DFT results

r²SCAN+rVV10 gives tetragonal Ag1 Cu2 Se4 Ta1 in P$\bar{4}$2m, No. 111 an energy separation between the two highest valence bands of 0.00 eV.
r²SCAN+rVV10 predicts that monoclinic Al1 Ba1 Br1 Cl4 in C2/m, No. 12 has an energy separation between the two highest valence bands of 0.04 eV.
DFT-r2SCAN predicts that trigonal Ag1 Np2 O9 Rb3 in P$\bar{3}$m1, No. 164 has an energy separation between the two highest valence bands of 0.00 eV.
r²SCAN+rVV10 predicts that monoclinic Na3 Pm2 Se6 Tm1 in C2/m, No. 12 has an energy separation between the two highest valence bands of 0.00 eV.
DFT-r2SCAN gives monoclinic H8 Rb3 Ta1 in C2/c, No. 15 an energy separation between the two highest valence bands of 0.00 eV.
r²SCAN+rVV10 predicts that Cs6SrCl8 in R-3 has an energy separation between the two highest valence bands of 0.00 eV.
DFT-r2SCAN gives monoclinic Ca1 Mo1 N3 in C2/m, No. 12 an energy separation between the two highest valence bands of 0.24 eV.
DFT-r2SCAN predicts that tetragonal Ce1 F6 Rb1 Tl1 in P4$_2$nm, No. 102 has an energy separation between the two highest valence bands of 0.00 eV.
r²SCAN+rVV10 gives rhombohedral Br8 Ca1 Rb3 Tl3 in R$\bar{3}$m, No. 166 an energy separation between the two highest valence bands of 0.00 eV.
DFT-r2SCAN predicts that KH3F4 in R-3c has an energy separation between the two highest valence bands of 0.00 eV.
DFT-r2SCAN predicts that Ag3SCl in P21 has an energy separation between the two highest valence bands of 0.00 eV.
r²SCAN+rVV10 gives trigonal Ac2 Hg1 O2 S2 in P$\bar{3}$m1, No. 164 an energy separation between the two highest valence bands of 0.00 eV.